First-principles data

When monoclinic La$_2$Au$_2$CuPt$_3$ [Cm] ((001) in-plane biaxial strain of +2.4%, no out-of-plane cell relaxation) is calculated with r2SCAN, the calculated E$_{gap}$ is 0.00 eV.
We ran rVV10 on monoclinic C$_6$H$_6$S$_6$ [P2$_1$/c] (+0.8% uniaxial deformation along [010]) and found that its calculated E$_{gap}$ is 2.12 eV.
We ran PBEsol on rhombohedral LaCr$_4$Se$_8$ [R-3m] (spin polarization neglected) and found that its calculated E$_{gap}$ is 0.00 eV.
When orthorhombic sulfur dioxide [Aea2] (ε = +2% along [010], all other strain components zero) is calculated with GW (G₀W₀@r²SCAN), the calculated E$_{gap}$ is 7.15 eV.
We ran PBEsol on B6As5Sb [Cm] (+2% biaxial strain in the (001) plane) and found that its calculated E$_{gap}$ is 0.56 eV.
When orthorhombic ordered Hf$_{0.5}$Ti$_{0.5}$Au$_4$Zn$_3$ [Cmmm] (-1.2% uniaxial deformation along [100]) is calculated with r2SCAN, the calculated E$_{gap}$ is 0.00 eV.
We ran M11 on cubic silver selenide [Pn-3m] and found that its calculated E$_{gap}$ is 7.48 eV. As measured, Ag2Se (P212121) has a band gap of 0.08 eV (293 K).
We ran HSE12 on Hg3BeTe4 [R3m] and found that its calculated E$_{gap}$ is 0.78 eV.